When Ti4PdCu (space group P4/mmm) is calculated with EAM (force field) (remark: doubtful: it relaxed to a cell whose proportions differ from the given one's by over 8%; without LO-TO splitting), the highest optical phonon frequency at Γ is 265 cm-1. We ran PBEsol on Cd2Zn4S3Se3 (space group P3m1) (remark: without LO-TO splitting) and found that its highest optical phonon frequency at Γ is 321 cm-1. When CoAu2CuIn (space group P3m1) is calculated with MACE-MPA-0 (machine-learned potential) (remark: without LO-TO splitting), the highest optical phonon frequency at Γ is 204 cm-1. When TlIrS2 (space group P63/mmc) is calculated with PBEsol (remark: without LO-TO splitting), the highest optical phonon frequency at Γ is 331 cm-1. When W2Ta3Ni (space group Cm) is calculated with MACE-MPA-0 (machine-learned potential) (remark: without LO-TO splitting), the highest optical phonon frequency at Γ is 153 cm-1. When TaNi2P2 (space group P-3m1) is calculated with SevenNet-l3i5 (machine-learned potential) (remark: without LO-TO splitting), the highest optical phonon frequency at Γ is 376 cm-1. When Cu2ZrS3 (space group Cc) is calculated with PET-OMAD-S (machine-learned potential) (remark: without LO-TO splitting), the highest optical phonon frequency at Γ is 381 cm-1. When Ba2AuO2Br (space group R-3m) is calculated with SevenNet-0 (machine-learned potential) (remark: without LO-TO splitting), the highest optical phonon frequency at Γ is 550 cm-1. We ran PBEsol on Sr2YScCu4Zn4 (space group C2/m) (remark: without LO-TO splitting) and found that its highest optical phonon frequency at Γ is 216 cm-1. When Li2MgSnTe4 (space group I-4) is calculated with PET-OMat-S (machine-learned potential) (remark: without LO-TO splitting), the highest optical phonon frequency at Γ is 300 cm-1. We ran MACE-MPA-0 (machine-learned potential) on Sc2TiPd (space group P4/mmm) (remark: without LO-TO splitting) and found that its highest optical phonon frequency at Γ is 194 cm-1. When MgPd5Ag2 (space group I4/mmm) is calculated with PET-MAD-S 1.6 (machine-learned potential) (remark: without LO-TO splitting), the highest optical phonon frequency at Γ is 263 cm-1. We ran PET-MAD-S 1.6 (machine-learned potential) on Ti3Mo (space group Cmcm) (remark: doubtful: it relaxed to a cell whose proportions differ from the given one's by over 8%; without LO-TO splitting) and found that its highest optical phonon frequency at Γ is 290 cm-1. When IrNiCu9Al (space group P3m1) is calculated with PET-OMat-S (machine-learned potential) (remark: without LO-TO splitting), the highest optical phonon frequency at Γ is 290 cm-1. We ran PBEsol on Cs2UO2I4 (space group C2/m) (remark: without LO-TO splitting) and found that its highest optical phonon frequency at Γ is 897 cm-1. We ran PBEsol+D3(BJ) on NbPt3 (space group Pm-3m) (remark: without LO-TO splitting) and found that its highest optical phonon frequency at Γ is 187 cm-1.